Calculated properties

Compound, System, Method, Remark, In 3d core-level binding energy shift relative to the In average in the defect-free film [eV]
underdense amorphous InGaZnO4 of density 4.75 g/cm³, "In atom (with a share of the trapped electrons; neighbours O at 2.01, 2.18 and 2.21 Å; nearest metal In at 2.77 Å; 2.19 Å from the defect) at an O vacancy (charge 0; the missing O was bonded to 2 In and 1 Zn; nearest metals In at 2.1 Å, In at 2.2 Å, Zn at 2.5 Å, Zn at 2.8 Å and Zn at 3.6 Å)", r2SCAN ΔSCF, not checked against measurements; a learned potential made the glass, 0.08